DFT results

formula & system & method & remark & result \\
\hline
gallium zinc oxide (amorphous, 2 Ga per 1 Zn) & O atom (bonded to 3 Ga; 3.72 Å from the defect) at an O vacancy (charge +2; the missing O was bonded to 2 Ga and 1 Zn; nearest metals Ga at 2.3 Å, Zn at 2.3 Å, Ga at 2.4 Å, Ga at 3.1 Å and Ga at 3.4 Å) & DFT-r2SCAN & such values missed their lab check; a learned potential made the glass & quadrupole coupling C_Q of ¹⁷O 5.94 MHz; field-gradient asymmetry η 0.33 \\
amorphous InGaZnO_x (In/Ga/Zn molar ratio 1/4/1) & O atom (bonded to 2 Ga and 1 Zn at 1.90 to 2.07 Å), no defects, quench #7 & DFT-r2SCAN & such values missed their lab check; a learned potential made the glass & quadrupole coupling C_Q of ¹⁷O 3.88 MHz; field-gradient asymmetry η 0.61 \\
amorphous InGaZnO_x (In/Ga/Zn molar ratio 1/3/6) & O atom (bonded to 1 Ga and 3 Zn; 3.16 Å from the defect) at an O vacancy holding one H (charge +1; as H on metal; the missing O was bonded to 4 Zn; nearest metals Zn at 1.8 Å, Zn at 2.1 Å, Zn at 2.7 Å, Zn at 2.8 Å and Ga at 3.5 Å) & LAK on r²SCAN geometries & such values missed their lab check; a learned potential made the glass & quadrupole coupling C_Q of ¹⁷O 0.85 MHz \\
indium zinc oxide (amorphous, 2 In per 1 Zn) & O atom (bonded to 3 In and 1 Zn; 3.73 Å from the defect) at interstitial H (charge -1; as a hydroxyl; nearest metals In at 2.5 Å, Zn at 2.5 Å, In at 2.6 Å, In at 2.7 Å and In at 3.0 Å) & LAK on r²SCAN geometries & such values missed their lab check; a learned potential made the glass; it may ionize in a larger cell; metals trap two of the electrons, and in HSE06 such forms are almost never as stable as charge +1 & quadrupole coupling C_Q of ¹⁷O 2.32 MHz \\
amorphous-phase Ga2O3 & O atom (bonded to 3 Ga; 3.15 Å from the defect) (the higher in coupling of 2 such) at an O vacancy holding two H (charge +2; as one H on metal and a hydroxyl; the missing O was bonded to 3 Ga; nearest metals Ga at 1.7 Å, Ga at 2.1 Å, Ga at 2.9 Å, Ga at 3.3 Å and Ga at 3.4 Å) & DFT-r2SCAN & such values missed their lab check; a learned potential made the glass & quadrupole coupling C_Q of ¹⁷O 5.85 MHz; field-gradient asymmetry η 0.17 \\
indium zinc oxide (amorphous, 1 In per 2 Zn) & O atom (bonded to 2 In and 2 Zn at 1.89 to 2.33 Å), no defects, quench #7 & HSE06 on r²SCAN geometries & such values missed their lab check; a learned potential made the glass & quadrupole coupling C_Q of ¹⁷O 2.26 MHz \\
gallium zinc oxide (amorphous, 1 Ga per 5 Zn) & O atom (bonded to 1 Ga and 3 Zn; 2.64 Å from the defect) at an O vacancy with one H 2.3 Å away (charge -1; as H on metal; the missing O was bonded to 2 Ga and 1 Zn; the metals nearest to the vacant site are Ga at 1.6 Å, Ga at 1.8 Å, Zn at 2.5 Å, Zn at 2.9 Å and Zn at 3.3 Å) & HSE06 on r²SCAN geometries & such values missed their lab check; a learned potential made the glass; metals trap two of the electrons, and in HSE06 such forms are almost never as stable as charge +1 & quadrupole coupling C_Q of ¹⁷O -0.88 MHz \\
indium gallium oxide (amorphous, 1 In per 1 Ga) & O atom (bonded to 3 In; 2.97 Å from the defect) at an O vacancy holding one H (charge +1; as H on metal; the missing O was bonded to 2 In and 2 Ga; nearest metals Ga at 2.1 Å, In at 2.2 Å, Ga at 2.4 Å, In at 2.9 Å and In at 3.4 Å) & HSE06 on r²SCAN geometries & such values missed their lab check; a learned potential made the glass; the structure isn't a minimum in HSE06 & quadrupole coupling C_Q of ¹⁷O 4.39 MHz \\